V_O with added H near the a-SiO2/a-InGaZnO4 interface (model 2) (at a depth of 1.8 Å in amorphous SiO2 from interface 2) was studied in DFT (r2SCAN) (remark: one site in one model; the passivant doesn't stay bonded at the defect; its depth differs with its charge; this method missed its lab check), where its O-H bond length, charge state +3 equals 0.983 angstrom, its ν̃_harm(O-H), charge state +3 equals 3388 cm^-1, its anharmonic O-H stretch vibration wavenumber, q = +3 equals 3118 cm^-1, its harmonic O-D stretching-mode wavenumber in the +3 charge state equals 2467 cm^-1 and its anharmonic O-D stretch wavenumber at charge state +3 equals 2325 cm^-1.